First-principles data

* rhombohedral MoAu3 (R-3m): HSE06 formation energy 0.24 eV per atom
* trigonal CrFe2Ir9 (P-3m1): r2SCAN formation energy -0.12 eV per atom
* orthorhombic Ba2HfOS3 (Immm): PBEsol formation energy -2.37 eV per atom
* trigonal Sn2GeS2Se4 (P3m1): optB88-vdW formation energy -0.27 eV per atom
* Ba2Al7Si (P-4m2): HSE06 formation energy -0.26 eV per atom
* Sr4PbTe5 (I4/m): LDA formation energy -1.48 eV per atom
* hexagonal PdZn3 (P63/mmc): HSE06 formation energy -0.42 eV per atom
* orthorhombic Ga5AlAs6 (C222): r2SCAN formation energy -0.49 eV per atom
* rhombohedral Cu3Co (R-3m): optB86b-vdW (remark: doubtful: it includes the strain energy of another functional's geometry) formation energy 0.16 eV per atom
* orthorhombic PdNiSi2 (Pmn21): PBEsol formation energy -0.56 eV per atom
* cubic Ag7Al (Fm-3m): PBEsol formation energy -0.05 eV per atom
* monoclinic Sb2STeSe (P2/m): vdW-DF2 formation energy -0.25 eV per atom